compound	space group	case	functional	net atomic charge of Re from Bader analysis, lowest-energy state [e]	magnetic moment of Re in the lowest-energy state [Bohr magnetons]	ground-state relaxation volume [Å3]	shortest Re–Si interatomic distance in the most stable configuration [angstrom]	shortest Re–Ta interatomic distance in the most stable configuration [angstrom]
TaSi2 (tantalum disilicide)	P6222, No. 180	diffusion of interstitial rhenium	DFT-r2SCAN	-2.53	0	25.0	2.24	2.72